{"formula": "O vacancy with 2 added H atoms near the amorphous Al₂O₃/amorphous SiO₂ interface", "case": "distance from interface 1 into the amorphous Al₂O₃: 5.2 Å", "xc": "TASK", "remark": "one site in one model; one charge is only metastable; the glass itself may hold the carrier; the passivant doesn't stay bonded at the defect; includes a wider rearrangement of the stack; the same calculation in HSE06 missed its lab check", "ε(+2/+1) − E_VBM, a-Al₂O₃ [eV]": 6.35}
{"formula": "vitreous Nb₂O₅", "case": "reaction Nb-O + CH3OH → Nb-OCH3 + H-O of one molecule with one Nb-O bond, one 1.83 Å bond taken as typical, in a 136° Nb–O–Nb linkage with 5 O on the attacked Nb and 2 Nb on the leaving-group O, on reaching the transition state", "xc": "r2SCAN+rVV10", "remark": "a learned potential made the glass; other bonds change too; the attacked bond doesn't fully break; the search may have missed a lower form", "Bader charge on the attacked Nb atom [e]": 2.80, "q_Bader(leaving O) [e]": -1.21, "Bader charge on the O atom of the molecule [e]": -1.19, "Bader charge q(H) of the transferred atom [e]": 0.65}
{"formula": "bond scission in Al(CH₃)₃* to give Al(CH₃)₂* and CH₃* on Al-terminated Al₃Ti(110) with a pre-existing F adlayer of 15.0 atoms per nm²", "case": "1.4 nm² surface supercell", "xc": "rev-vdW-DF2", "remark": "the layer has a lower arrangement that the search missed; the saddle has no imaginary mode on a rigid slab; the surface itself rearranges; may include a further rebuilding of the surface; the saddle is mainly another motion than the bond's breaking", "TS Al···C distance (bond cleavage) [Å]": 2.06, "total net Bader charge of the adsorbed species in the TS geometry [e]": 0.06, "zero-point energy correction to the forward activation energy [eV]": 0.02}
{"formula": "gas-phase dissociation Ni(vtms)(CO)3 → Ni(CO)3 + SiMe3(vinyl)", "case": "vtms: vinyltrimethylsilane", "xc": "ωB97M-V//ωB97X-D3(BJ)", "remark": "not checked against measurements", "bond dissociation energy D_0 [eV]": 0.75}
{"formula": "interstitial hydrogen in amorphous indium tin zinc oxide (In:Sn:Zn = 3:1:2)", "case": "145-atom model no. 5, E_F = E_CBM, chemical potential from ½H₂", "xc": "DD-PBE0", "remark": "a learned potential made the glass; the activation energy is too high, to judge by measurements on In-Ga-Zn oxides", "sum of the lowest formation energy and the long-range migration barrier, charge +1 [eV]": 0.06}
{"formula": "HfSiO₄", "sg": "I4₁/amd", "case": "substitutional La impurity at the Hf site, overall spin moment 2 μB when the defect charge is +1, 1 μB when it is 0", "xc": "HSE06 hybrid DFT", "remark": "the carrier changes its orbital on the way; from an extrapolated curve; such barriers missed their lab check, and real ones can be far lower", "classical barrier for hole capture at charge state 0 (configuration-coordinate diagram) [eV]": 0.17}
{"formula": "wurtzite GaN", "case": "substitutional B impurity at the Ga site next to a substitutional F impurity at the N site, charge +1, spin 1/2, about C1 symmetry, nucleus: N with 4 Ga at 1.93 to 1.95 Å, 1.95 Å from the atom with the most spin", "xc": "PBEsol on HSE06 geometries", "remark": "this charge is never the stable one", "¹⁴N Fermi contact hyperfine constant [MHz]": 31.2, "¹⁴N anisotropic hyperfine constant b (A∥ = a + 2b) [MHz]": 2.66, "¹⁴N quadrupole coupling constant e²qQ/h [MHz]": -0.02, "N↑ − N↓ in the atom's Voronoi cell [electrons]": 0.065}
{"formula": "α-quartz SiO₂", "case": "substitutional S impurity at the O site next to a substitutional Zr impurity at the Si site, q = +3, S = 1/2, approximately C1 symmetry", "xc": "HSE06 hybrid DFT", "N↑ − N↓ summed over all O atoms [electrons]": 0.27, "N↑ − N↓ summed over all S atoms [electrons]": 0.72, "N↑ − N↓ summed over all Si atoms [electrons]": 0.00, "N↑ − N↓ summed over all Zr atoms [electrons]": 0.00}
{"formula": "Nb4N3", "sg": "I4/mmm", "case": "Mg migration by the vacancy mechanism, on Nb's site, paired with a vacancy of Nb", "xc": "r2SCAN meta-GGA", "remark": "not checked against measurements", "solute–vacancy binding energy (positive = attractive) [eV]": 0.14}
{"formula": "amorphous mixed oxide of indium, gallium and zinc in the atomic proportions 2:3:1", "case": "O atom (bonded to 2 In, 1 Ga and 1 Zn; 3.00 Å from the defect) at interstitial H (charge -1; as a hydroxyl; nearest metals Zn at 2.3 Å, Zn at 2.4 Å, In at 2.6 Å, Ga at 2.6 Å and Ga at 2.7 Å)", "xc": "LAK on r2SCAN geometries", "remark": "such values missed their lab check; a learned potential made the glass; metals trap two of the electrons, and in HSE06 such forms are almost never as stable as charge +1; includes a lasting rearrangement of the glass", "C_Q (e²qQ/h) of ¹⁷O [MHz]": -2.09}
{"formula": "polar orthorhombic (Pca21) ZrO2 with Y on 6.25% of the cation sites and W on 3.12% of the cation sites", "case": "stress-free, one quasi-random Zr29Y2WO64 cell, uniform polarization reversal with the polar and spacer layers swapping roles", "xc": "DFT (PBEsol)", "remark": "the same calculation in r2SCAN+rVV10 missed its lab check; real films switch at far lower fields", "theoretical intrinsic coercivity from the steepest slope of the polarization-reversal path, forward [MV/cm]": 8.5, "intrinsic E_c from the steepest slope of the path (backward) [MV/cm]": 8.3}
{"formula": "initially bare TiO₂-terminated tetragonal SrTiO₃(001) surface with 2 F in place of each of 9.9 O per nm²", "case": "reaction O(surface) + 2 HF(g) → 2 F(surface) + H2O(g), surface unit cell of 1.21 nm²", "xc": "rev-vdW-DF2//r2SCAN+rVV10", "remark": "not checked against measurements; a rebuilt layer, which a real surface needn't reach; the slab may be too thin", "average ΔE of reaction over the coverage range from zero to the present coverage [eV]": -1.95, "coverage-averaged reaction energy, 7.4 nm⁻² → this coverage [eV]": -1.90}
{"formula": "amorphous In-Zn oxide (In:Zn = 1:2)", "case": "O atom (bonded to 3 In and 1 Zn; 2.92 Å from the defect) at an O vacancy holding one H (charge -1; as H on metal; the missing O was bonded to 2 In and 2 Zn; nearest metals Zn at 1.9 Å, In at 1.9 Å, Zn at 2.4 Å, In at 2.6 Å and Zn at 3.0 Å)", "xc": "LAK on r2SCAN geometries", "remark": "such values missed their lab check; a learned potential made the glass; it may ionize in a larger cell; metals trap two of the electrons, and in HSE06 such forms are almost never as stable as charge +1; the sign means little, as η is near 1", "C_Q (e²qQ/h) of ¹⁷O [MHz]": 1.59}
{"formula": "alpha-MoO3", "sg": "Pnma", "case": "interstitial Al", "xc": "r2SCAN+rVV10", "remark": "this charge state isn't settled", "d_NN(Al–O) at q = +3 [Å]": 1.77, "d_NN(Al–O) at q = +2 [Å]": 1.76, "d_NN(Al–O) at q = +1 [Å]": 1.77}
{"formula": "Sn-atom interstitial in amorphous SiCN:H film material with hydrogen concentration of 21 at.%", "case": "q = +2, E_F = E_g/2 above the VBM, average of the lowest-energy sites of all cells", "xc": "PBEsol on r2SCAN geometries", "remark": "not checked against measurements; the glass is a bond-switching model; the guest binds to a flaw of the glass in some cells; the glass settled further in some cells", "solution energy with bulk tin as the reference state [eV]": 1.81, "solution energy relative to a free tin atom [eV]": -1.76}
{"formula": "the gas-phase abstraction Co(Me-amd)2 + OH → Co(CH3NC(CH2)NCH3)(Me-amd) + H2O", "case": "Me-amd: N,N'-dimethylacetamidinate", "xc": "PBE0-D3(BJ)//ωB97X-D3(BJ)", "remark": "the same calculation in ωB97M-V missed its lab check on transition metals' reaction enthalpies; a ground state's spin is unsure", "enthalpy of reaction at 298 K [kJ mol⁻¹]": -83.4}